We ran ωB97X-D3(BJ) on the transition state of the gas-phase protolysis Sc(acac)3 + HI → Sc(acac)2I + Hacac (singlet path, step 1 of 2; Hacac: acetylacetone (enol), acac: acetylacetonate) and found that its distance between the Sc and O atoms whose bond is broken in the reaction is 2.09 angstrom, its MBO of the Sc–O bond that breaks in the reaction is 0.71, its distance between the H and I atoms whose bond is broken in the reaction is 1.81 angstrom, its MBO of the H–I bond that breaks in the reaction is 0.72, its r_Sc–I (bond formed during the reaction) is 4.47 angstrom and its Mayer bond order (MBO) of the Sc–I bond created during the reaction is 0.00.

When an O atom (bonded to 3 In; 2.75 Å from the defect) at interstitial H (charge -1; as H on metal; nearest metals Zn at 1.7 Å, In at 2.1 Å, In at 3.0 Å, Zn at 3.3 Å and In at 3.9 Å) in amorphous In-Zn-O with In:Zn = 2:1 is calculated with r2SCAN (remark: not checked against measurements; a learned potential made the glass; usually not the lowest form at this charge; without the cell's charged background, about 0.2 eV higher per unit of positive charge; with the core hole its sign may differ), the initial-state O 1s core-level shift (CLS) from the mean O binding energy in the defect-free film is -0.64 eV and the initial-state O 1s core-level binding energy shift relative to the same atom in the defect-free structure is -0.15 eV.

We ran harmonic transition-state theory on rev-vdW-DF2 on the reaction MoOCl4* → MoOCl3* + Cl* on Mo(110) precovered with 14.3 Al per nm² (1.12 nm² cell) (remark: this method missed its lab check on clean surfaces' barriers; it may split as it lands; may be too fast, as any rise to the separated fragments isn't counted) and found that its log10 k_fwd (s⁻¹) at 200 °C is 10.5, its log10 k_fwd (s⁻¹) at 300 °C is 10.8 and its log10 k_fwd (s⁻¹) at 400 °C is 11.0.

We ran HSE06 on r2SCAN geometries on an H atom (of a hydroxyl; nearest O at 0.975 and 2.01 Å; its O has In at 2.10 Å (which has 5 O), Zn at 2.24 Å (4 O), In at 2.28 Å (6 O)) at interstitial H (charge -1; as a hydroxyl; nearest metals Ga at 2.5 Å, In at 2.6 Å, In at 2.7 Å, Zn at 2.8 Å and In at 2.8 Å) in In-Ga-Zn oxide (amorphous, 3:1:1 metal atomic ratio) (remark: such values missed their lab check, which had only other elements; a learned potential made the glass; it may ionize in a larger cell; metals trap two of the electrons, and in HSE06 such forms are almost never as stable as charge +1) and found that its ²H quadrupole coupling constant C_Q is 0.263 MHz and its ηQ is 0.02.

We ran r2SCAN+rVV10 on Sn on the Ga site in GaAlSb2 (P-4m2) (ordered alloy) and found that its QTAIM charge of the Sn atom with the defect in the +1 charge state is 0.40 e.

When the ligand transfer F* + GaCl3 → Cl* + GaFCl2, which hands Cl to a top Si atom (originally bonded to 3 O and 1 F) on α-cristobalite SiO2(101) with an F coverage of 4.9 nm⁻² (periodic surface cell, 1.63 nm² in area) is calculated with transition-state theory on r2SCAN+rVV10 (remark: this method missed its lab check on barriers; a higher saddle may lie on the way; the products lie above the transition state), the log10 of the reaction rate per free site (s⁻¹) from the gas at 1 Torr and 150 °C is -8.4, the log10 of the reaction rate per free site (s⁻¹) from the gas at 1 Torr and 250 °C is -6.6, the log10 of the reaction rate per free site (s⁻¹) from the gas at 1 Torr and 350 °C is -5.4, the log10 of the kinetic constant in s⁻¹ for the adsorbed molecule passing over the barrier at 150 °C is -2.6, the log10 of the kinetic constant in s⁻¹ for the adsorbed molecule passing over the barrier at 250 °C is 0.2 and the log10 of the kinetic constant in s⁻¹ for the adsorbed molecule passing over the barrier at 350 °C is 2.1.

We ran HSE06 ΔSCF on an added F atom (bonded to 1 C at 1.39 Å; 0.4 Å into the amorphous SiO2 from the interface at the Si face (0001) of 4H-SiC) at a regular C-C bond with added 2 F (charge 0; 0.4 Å into the 4H-SiC from the interface at the Si face (0001) of 4H-SiC) in a stack of polar-face SiO2/4H-SiC interface model 4 (remark: atoms' shifts narrowly missed their lab check; one small model of the interface; a bond of the stack has broken; the named bond stays whole, and another breaks) and found that its F 1s CEBE (zero at EV of 4H-SiC, scale calibrated to one measured line) is 683.78 eV.

We ran r2SCAN+rVV10 on a freestanding TiO2 thin film with (110) surfaces and 4 cation layers derived from the orthorhombic α-PbO2-type structure (Pbcn) (indexed with a = 4.5 Å, b = 5.5 Å, c = 4.9 Å, coverage of 2 HF per 35 Å² on each surface) (remark: not checked against measurements; sensitive to the arrangement of H) and found that its absolute vacuum-level difference between the two surfaces is 0.00 eV and its IP − IP_bare (each from the bulk valence band edge and averaged over both faces) is 0.59 eV.

When a Ga atom (bonded to 4 O; 3.96 Å from the defect) at an O vacancy holding one H (charge +1; as H on metal; the missing O was bonded to 2 Ga and 1 Zn; nearest metals Ga at 1.7 Å, Ga at 2.2 Å, Zn at 2.7 Å, Ga at 2.9 Å and Ga at 3.5 Å) in In-Ga-Zn oxide (amorphous, 1:4:1 metal atomic ratio) is calculated with LAK on r2SCAN geometries (remark: such values missed their lab check; a learned potential made the glass; the sign means little, as η is near 1), the ⁷¹Ga C_Q is -17.8 MHz.

We ran PBEsol on HSE06 geometries on F on O's site next to Ti on Hf's site in monoclinic HfO2 (P21/c) (charge -1, spin 1, on the O site with 3 Hf at a mean 2.08 Å, about C1 symmetry, nucleus: Ti with 6 O at 2.13 to 2.34 Å and 1 F at 2.22 Å, part of the defect and with the most spin) (remark: transition-metal guests' couplings missed their lab check; much of the isotropic part may be the PAW potential's error; the orbital term is left out, and may be large) and found that its isotropic HFCC of titanium-47 is 30.1 MHz.

When gaseous Re(OMe) (name: methoxorhenium) is calculated with binary-encounter-Bethe (BEB) theory on G0W0 levels//ωB97X-D3(BJ) (remark: not checked against measurements), the total EI cross section (8 eV) is 0.269 Å², the total EI cross section (10 eV) is 1.02 Å², the total EI cross section (12 eV) is 2.10 Å², the total EI cross section (15 eV) is 3.78 Å², the total EI cross section (20 eV) is 6.31 Å² and the total EI cross section (30 eV) is 9.44 Å².

We ran rev-vdW-DF2 on the surface reaction SiH2Cl2* → SiH2Cl* + Cl* over Si-terminated CoSi2(111) with a preadsorbed cyclopentadienyl density of 4.0 per nm² (slab area 1.49 × 10⁻¹⁴ cm² per cell) (remark: the layer has a lower arrangement that the search missed; the barrier may be too low, as DFT didn't follow the whole path) and found that its transition-state Si–Cl bond length for the bond being broken is 3.01 angstrom, its ν‡ (magnitude of the imaginary frequency, fixed slab) is 55 cm-1, its q_Bader(ads) at the TS is -0.71 e and its zero-point energy contribution to the forward activation barrier is -0.08 eV.

We ran ωB97M(2) with measured sublimation enthalpies and rev-vdW-DF2's formation energy of the solid on the reaction Ru(Me-amd)2(CO)2(g) + Al(C2H5)3(g) → RuAl(s) + 5 C2H4(g) + 4 HCN(g) + 2 CO(g) + 9/2 H2(g) (Me-amd: N,N'-dimethylacetamidinate) (remark: the same calculation in ωB97M-V missed its lab check) and found that its reaction enthalpy at 298 K is 8.81 eV.

We ran HISS on V_O near the a-Y2O3/a-SiO2 interface (at a depth of 0.7 Å in amorphous Y2O3 from interface 1, with 1 Si and 3 Y nearest neighbors) (remark: one site in one model; shallow levels aren't counted; a nearby site is lower; a lower state of another sort isn't counted; a lower structure may be missing) and found that its equilibrium charge state for EF = E_VBM of a-Y2O3 is 2 e and its stable defect charge for the Fermi level at the bottom of the conduction band of amorphous Y2O3 is 0.00 e.

We ran ωB97M-V/SMD//B3LYP-D4 on the Hf-N bond-breaking reaction in wet etching of an oxidized hafnium nitride surface (modeled as the cluster HfF3-NH2) by aqueous HF (3 extra explicit H2O, [etchant] = 1 M, incoming ligand coordinates to the metal first) (remark: this method missed its lab check; includes the metal's uptake of water; the metal may hold too few waters) and found that its Eel(reactant complex) − Eel(separated reactants) is -215.0 kJ mol⁻¹, its E_elec rel. to isolated reactants (TS1, Hf-F formation/H transfer) is -180.2 kJ mol⁻¹, its reaction intermediate electronic energy (bond not yet cleaved, incoming non-water group coordinated to the metal, zero at infinitely separated reactants) is -262.1 kJ mol⁻¹, its Eel(TS2, Hf–N cleavage) − Eel(separated reactants) is -222.0 kJ mol⁻¹ and its relative electronic energy of the product complex (separated reactants set to zero) is -273.1 kJ mol⁻¹.

We ran r2SCAN+rVV10 on a surface Al atom (bonded to 6 Al, and to Cl of the adsorbate; 0.3 Å above the adsorbate-free surface's top heavy atom) beside the adsorbed product of the step SiCl4 → SiCl3* + Cl* on bare Al(111) (coverage 0.91 per nm²) (remark: the product may have lower forms) and found that its shortest Al-Al bond distance is 2.84 angstrom, its longest Al-Al bond distance is 2.86 angstrom and its length of the Al-Cl bond to the adsorbed species is 2.18 angstrom.

When vacancy-assisted Re migration in niobium nitride (P-6m2) (replacing niobium, with a niobium-site vacancy as its partner) is calculated with r2SCAN, the net Bader charge of the Re atom in the transition state is 1.17 e, the transition-state rhenium magnetic moment is 0.04 Bohr magnetons, the relaxation volume ΔV_rel at the transition state is -4.0 Å³ and the nearest rhenium-nitrogen distance at the transition state is 2.10 angstrom.

We ran RPBE//rev-vdW-DF2 on the surface step cyclo-CH2CH2CH2CH2CH2* → cyclo-CH2CH2CH2CH2CH* + H* on θ-CuAl2(101) (Al/Cu termination) and found that its apparent activation barrier, referenced to the gas-phase reactant is 1.88 eV.

We ran r2SCAN + T-matrix and Boltzmann transport on Sb on the Zn site in indium gallium zinc oxide (R3m) (ordered supercell, q = +2, 1 unpaired e⁻, free carriers excluded as phonon scatterers, 1×10²⁰ defects/cm³, averaged over all directions) (remark: this method missed its lab check on dopants that give free carriers; the defect's scattering is probably a little low; leaves out scattering by the defect's spin or reorientation; the real, disordered material conducts heat much less well) and found that its lattice thermal conductivity κL at 300 K including only the force-constant perturbation of the defect is 13.0 W/(m·K).

When ZnEt2 adsorbed on fluorinated monoclinic ZrO2(001), with 7.5 bridging F per nm² (molecularly adsorbed at 0.93 per nm²) is calculated with HSE06-D3//r2SCAN+rVV10 (remark: not checked against measurements), the adsorption energy (negative if bound) is -1.25 eV.

When the reaction of Mo(NH2)3Cl with NH3 to form Mo(NH2)4 and HCl in the gas phase is calculated with collision-limit rate theory on PBE0-D3(BJ)//ωB97X-D3(BJ) (remark: the same calculation in ωB97M-V missed its lab check on rates; no saddle was found, and the real rate may be far lower; needs a change of spin, so may be far slower), the upper limit of log10 of the reaction rate constant in cm³ per molecule per second (S = 0 pathway, 100 °C, P → ∞) is -24.4, the upper limit of log10 of the reaction rate constant in cm³ per molecule per second (S = 0 pathway, 200 °C, P → ∞) is -21.5, the upper limit of log10 of the reaction rate constant in cm³ per molecule per second (S = 0 pathway, 300 °C, P → ∞) is -19.7 and the upper limit of log10 of the reaction rate constant in cm³ per molecule per second (S = 0 pathway, 400 °C, P → ∞) is -18.3.

When the gas-phase abstraction reaction of Pt(CH3)2(CO)2 with NH2 to give Pt(CH2)(CH3)(CO)2 and NH3 is calculated with transition-state theory with Eckart tunneling on PBE0-D3(BJ)//ωB97X-D3(BJ) (remark: not checked against measurements), the log₁₀[k∞(100 °C)/(cm³ molec⁻¹ s⁻¹)] is -14.7, the log₁₀[k∞(200 °C)/(cm³ molec⁻¹ s⁻¹)] is -14.5, the log₁₀[k∞(300 °C)/(cm³ molec⁻¹ s⁻¹)] is -14.2 and the log₁₀[k∞(400 °C)/(cm³ molec⁻¹ s⁻¹)] is -14.0.

We ran TASK on N_i point defect near the SiO2-on-Si3N4 interface (on the a-SiO2 side, 1.2 Å from interface 1, bonds: 1 N at charge +3, 3 Si at charge -3) (remark: one site in one model; includes a wider rearrangement of the stack; the defect moves or rebonds away from this site; its depth differs with its charge; the same calculation in HSE06 missed its lab check) and found that its Hubbard U of the defect level, U_eff, with q = -1 as the middle charge state is 2.14 eV.

When the reaction Ga* + Cl* + C2H6(g) → Ga(C2H5)* + HCl(g) at a top Ga atom (originally bonded to 3 N and 2 Cl) on (0001) surface of GaN with an Cl : top-Ga ratio of 3 : 4 (periodic surface cell, 1.05 nm² in area) is calculated with ωB97M-V//r2SCAN+rVV10 (remark: not checked against measurements; the polar slab has an unscreened field), the reaction energy of ligand uptake is 1.39 eV.

When O absorbed interstitially just under the (111) surface of Pd (3 O* per cell, areal density 5.0 nm⁻², weakest-binding one moved to its minimum-energy site in the first 2.15 Å under the surface, other O* staying adsorbed) is calculated with BEEF-vdW on rescaled rev-vdW-DF2 geometries (remark: the same calculation in rev-vdW-DF2 missed its lab check on pure metals), the energy referenced to oxygen adsorbed on the surface is 0.82 eV.

When an extra In atom in amorphous Zr2Al2O7 (charge +2, Fermi level at mid-gap, mean over cells' lowest sites) is calculated with DD-PBE0 on r2SCAN geometries (remark: not checked against measurements; a learned potential made the glass), the solution energy relative to a free indium atom is -1.19 eV.

When an Al atom (bonded to 1 O at 1.92 Å, 1 C at 2.05 Å and 4 Ti at 2.76 to 3.00 Å; bonded to the added C; in the electrode's outer plane) at interstitial C (0.5 Å outside the electrode's outer plane) in a stack of Ti3AlC(001)/monoclinic HfO2(001)/Ti3AlC(001) is calculated with r2SCAN ΔSCF (remark: atoms' shifts narrowly missed their lab check; one small model of the interface; the stack's own moments are left out), the Fermi-level-referenced Al 2p binding energy (calibrated with one measured line) is 73.08 eV.

We ran PBEsol (partly with r2SCAN force constants) + T-matrix and Boltzmann transport on Fe at an interstitial site in B4 zinc oxide (charge state +2, 4 unpaired electrons, free-carrier scattering neglected, defect concentration 1 × 10²⁰ cm⁻³, directionally averaged) (remark: the same calculation in r2SCAN missed its lab check on dopants that give free carriers; the defect's scattering is probably a little low; leaves out scattering by the defect's spin or reorientation; sensitive to a small gap between the defect's levels) and found that its κph at 300 K for a 20 nm phonon-boundary scattering length is 7.69 W/(m·K), its κph at 300 K for a 100 nm phonon-boundary scattering length is 12.8 W/(m·K) and its κph at 300 K for a 1000 nm phonon-boundary scattering length is 19.3 W/(m·K).

We ran HSE06 on r2SCAN geometries on SnO2:Se (P42/mnm, 3.12% of the O sublattice, [Se] = 1.7×10²¹ cm⁻³) (periodic neutral dopants, r2SCAN lattice of the undoped material, dopant site symmetry m, SOC not included) (remark: not checked against measurements; another form is close in energy, and other methods may prefer it) and found that its conduction electron group velocity as a fraction of the undoped band's at the filling level for one electron per dopant atom, corrected for folding by the dopant superlattice is 0.97, its spectral weight of the unfolded conduction band at the level corresponding to one electron per dopant is 93 %, its Se-projected weight of the conduction band at the EF expected for one electron per dopant is 2.5 % and its fraction of the conduction band on the replaced host atom prior to doping, at the filling level for one electron per dopant is 1.5 %.

We ran harmonic transition-state theory on optB88-vdW//rev-vdW-DF2 on dissociation of adsorbed cyclo[C(CH2)CHCHCHCH] into cyclo[C(CH)CHCHCHCH]* and H* on Hf/N-terminated HfN(100) (remark: the same calculation in rev-vdW-DF2 missed its lab check on barriers) and found that its log10 k_fwd (s⁻¹) at 200 °C is -4.8, its log10 k_fwd (s⁻¹) at 300 °C is -1.8, its log10 k_fwd (s⁻¹) at 400 °C is 0.3, its common logarithm of the rate constant of the back reaction in s⁻¹ per site, at 300 °C and unit coverages is 4.4 and its log10 of the reactive sticking coefficient at 300 °C is 0.0.

We ran LDA on a (111)-stacked superlattice of perovskite-structured SrZrO3 and BaZrO3 (P-1 symmetry, 2/2 cation layers per period, zero-stress geometry, a ≤ b ≤ c in pseudocubic notation, single-domain state at constant strain and 0 K) (remark: not checked against measurements) and found that its k value normal to the layers between fields of ±1 MV/cm is 47.6, its out-of-plane ΔP at E = 1 MV/cm is 4.12 μC/cm2 and its volumetric energy density on charging to 1 MV cm⁻¹ perpendicular to the layer planes is 2.07 J/cm³.

When perovskite BaTiO3:Na,Ta (4 Na_Ba + 4 Ta_Ti per 8 f.u.) (single SQS, fully relaxed, space group Cc, pseudocubic a ≤ b ≤ c) is calculated with PBEsol (remark: not checked against measurements; includes local shifts around the defects), the mean polar displacement Δ_Ti along a is 0.039 angstrom, the mean Ti polar displacement along the b axis is 0.076 angstrom and the avg. Ti polar shift ∥ c is 0.076 angstrom.